Task: estimate the r2SCAN meta-GGA result for orthorhombic Pd3Cu2B (space group Cmmm).
Answer: number of electrons in occupied 4d states per Pd atom 9.3, occupied Pd 4d band centre relative to EF -3.46 eV, number of electrons in occupied 3d states per Cu atom 9.8, occupied Cu 3d band centre relative to EF -2.32 eV, number of electrons in occupied 2p states per B atom 2.3 and occupied B 2p band centre relative to EF -5.09 eV

Q: What does r2SCAN meta-GGA give for monoclinic Co3Ir2 (space group C2/m)?
A: The number of electrons in occupied 3d states per Co atom is 7.7, the occupied Co 3d band centre relative to EF is -2.92 eV, the number of electrons in occupied 5d states per Ir atom is 8.0 and the occupied Ir 5d band centre relative to EF is -3.64 eV.

Task: estimate the r2SCAN+rVV10 result for C12H4Br4O2 (space group P21/c).
Answer: number of electrons in occupied 2p states per C atom 2.5, normalized first moment of the occupied C 2p projected density of states about the VBM -5.20 eV, number of electrons in occupied 1s states per H atom 0.7, normalized first moment of the occupied H 1s projected density of states about the VBM -6.14 eV, number of electrons in occupied 2p states per O atom 4.6 and normalized first moment of the occupied O 2p projected density of states about the VBM -3.44 eV

Q: What does r2SCAN+rVV10 give for Pd2TeSe3 (space group C2/m)?
A: The number of electrons in occupied 4p states per Se atom is 4.3 and the occupied Se 4p band centre relative to EF is -3.52 eV.

Q: What does r2SCAN meta-GGA give for tetragonal Ti8Co3Al4 (space group P-4m2)?
A: The number of electrons in occupied 3d states per Ti atom is 2.9, the occupied Ti 3d band centre relative to EF is -1.51 eV, the number of electrons in occupied 3d states per Co atom is 7.9, the occupied Co 3d band centre relative to EF is -2.27 eV, the number of electrons in occupied 3p states per Al atom is 2.6 and the occupied Al 3p band centre relative to EF is -2.66 eV.

Q: What does r2SCAN meta-GGA give for triclinic Mg4SnN4 (space group P-1)?
A: The number of electrons in occupied 5s states per Sn atom is 1.0, the normalized first moment of the occupied Sn 5s projected density of states about the VBM is -8.73 eV, the number of electrons in occupied 5p states per Sn atom is 1.3, the normalized first moment of the occupied Sn 5p projected density of states about the VBM is -3.45 eV, the number of electrons in occupied 2p states per N atom is 4.8 and the normalized first moment of the occupied N 2p projected density of states about the VBM is -1.99 eV.

Task: estimate the r2SCAN+U result for tetragonal Bi2ZnFeO6 (space group P4mm).
Answer: number of electrons in occupied 3d states per Fe atom 5.7, occupied Fe 3d band centre relative to EF -5.57 eV, number of electrons in occupied 2p states per O atom 5.0 and occupied O 2p band centre relative to EF -2.98 eV

Task: estimate the r2SCAN meta-GGA result for tetragonal La5ZnAl4 (space group P4/mmm).
Answer: number of electrons in occupied 5d states per La atom 2.4, occupied La 5d band centre relative to EF -1.75 eV, number of electrons in occupied 4f states per La atom 0.2, occupied La 4f band centre relative to EF -0.90 eV, number of electrons in occupied 3d states per Zn atom 9.9 and occupied Zn 3d band centre relative to EF -7.12 eV

Q: What does r2SCAN+rVV10 give for tetragonal K2PaUS6 (space group P4/mmm)?
A: The number of electrons in occupied 5f states per U atom is 2.9, the normalized first moment of the occupied U 5f projected density of states about the VBM is -1.08 eV, the number of electrons in occupied 3p states per S atom is 4.5 and the normalized first moment of the occupied S 3p projected density of states about the VBM is -2.07 eV.

Q: What does r2SCAN+U give for monoclinic Ag3MnI2F6 (space group C2/m)?
A: The number of electrons in occupied 4d states per Ag atom is 9.8, the occupied Ag 4d band centre relative to EF is -2.48 eV, the number of electrons in occupied 3d states per Mn atom is 4.6, the occupied Mn 3d band centre relative to EF is -5.15 eV, the number of electrons in occupied 5p states per I atom is 5.1 and the occupied I 5p band centre relative to EF is -2.19 eV.

Task: estimate the r2SCAN+U result for TlFeOsO6 (space group P312).
Answer: number of electrons in occupied 6s states per Tl atom 0.9, occupied Tl 6s band centre relative to EF -6.08 eV, number of electrons in occupied 6p states per Tl atom 0.6, occupied Tl 6p band centre relative to EF -4.93 eV, number of electrons in occupied 3d states per Fe atom 5.6 and occupied Fe 3d band centre relative to EF -6.55 eV

Task: estimate the r2SCAN meta-GGA result for orthorhombic Hf7B6C3 (space group Cmmm).
Answer: number of electrons in occupied 5d states per Hf atom 2.9, number of electrons in occupied 2p states per B atom 2.5, number of electrons in occupied 2p states per C atom 3.4 and occupied C 2p band centre relative to EF -3.27 eV